Computed values

Ag5 Bi1 Se4 (Immm) by HSE06 + SOC -> undoped Seebeck coefficient (300 K) 61 μV/K, undoped Seebeck coefficient (600 K) 37 μV/K, undoped Seebeck coefficient (900 K) 22 μV/K
Sr2MgCrN4 (Pmmn) by r2SCAN meta-GGA -> mean longitudinal polar phonon 53 meV
F1 Ga1 Te1 (Pnnm) by r2SCAN+rVV10 -> vibrational free energy (50 K) 33 meV/atom, vibrational free energy (100 K) 27 meV/atom, vibrational free energy (200 K) 5 meV/atom, vibrational free energy (298 K) -28 meV/atom, vibrational free energy (600 K) -171 meV/atom, vibrational free energy (1000 K) -419 meV/atom
1T-ZrTe2 (P-3m1), at 600 K by r2SCAN+rVV10 -> median speed (heat carriers along the worst direction) 1.0 km/s, median lifetime (heat carriers along the worst direction) 25 ps